DFT results

- GdScCu4 (Pmma): SevenNet-l3i5 (machine-learned potential) energy relative to the Pmna order -1.574 meV/atom